HSE06 run on AsCdSb (R3m) finished: mean density of states in a window of roughly ±0.4 eV centred on EF = 0.344 states/eV per atom
HSE06 run on 9R-BaRuO3 (R-3m), +1.6% uniaxial strain along [0001] finished: mean density of states in a window of roughly ±0.4 eV centred on EF = 0.365 states/eV per atom, elastic strain energy = 2.565 meV per atom, uniaxial stress (tension positive) = 3.748 GPa
PBEsol run on Pd₄Ru₂Sc₃Zr₃ (I4/mmm), (110)-plane biaxial strain: -1.6% finished: mean density of states in a window of roughly ±0.4 eV centred on EF = 0.690 states/eV per atom, elastic strain energy = 6.851 meV per atom, mean biaxial stress (tension positive) = -4.041 GPa
SOGGA run on Hf₂Mg₃Pd₃TiZr₃ (Cmm2) finished: mean density of states in a window of roughly ±0.4 eV centred on EF = 0.614 states/eV per atom
HSE12s run on Gd3ZrO (P-4m2) finished: mean density of states in a window of roughly ±0.4 eV centred on EF = 0.644 states/eV per atom, maximum site-projected spin moment = 7.165 Bohr magnetons
BEEF-vdW run on Zr2Al (Amm2) finished: mean density of states in a window of roughly ±0.4 eV centred on EF = 0.847 states/eV per atom
r2SCAN run on AlAu (P-3m1), superlattice with a 2 + 2 repeat finished: mean density of states in a window of roughly ±0.4 eV centred on EF = 0.337 states/eV per atom, unscreened plasma energy averaged over polarisation directions = 7.496 eV, intraband plasma frequency ωp (E ∥ ab) = 8.003 eV, Drude ħω_p (c-axis component) = 6.364 eV, ρ0λ averaged over transport directions = 10.08 10⁻¹⁶ Ω m², basal-plane resistivity scaling figure of merit (ρ0λ) = 8.526 10⁻¹⁶ Ω m²
r2SCAN run on Ta2NbWO6 (R3) finished: mean density of states in a window of roughly ±0.4 eV centred on EF = 0.570 states/eV per atom, maximum zone-centre phonon frequency ω_max of the modelled cell = 598.3 cm^-1